At the DFT-LDA level, Rh4BiP3S4 (P1) (P1 order with 42% unlike pairs) (remark: doubtful: it includes the strain energy of another functional's geometry) shows a configurational energy (R3 ordering taken as zero) of -9.408 meV/atom. At the SevenNet-l3i5 (machine-learned potential) level, TiZrSnS6 (R-3) (R-3 configuration, 100% heteroatomic pairs) (remark: doubtful: it includes the strain energy of another functional's geometry) shows a configurational energy (R3 ordering taken as zero) of -0.379 meV/atom. According to PET-OMat-S (machine-learned potential), As3SeS2Cl3 (P1) (P1 configuration, 40% heteroatomic pairs) (remark: doubtful: it includes the strain energy of another functional's geometry) has a configurational energy (R3 ordering taken as zero) of 71.70 meV/atom.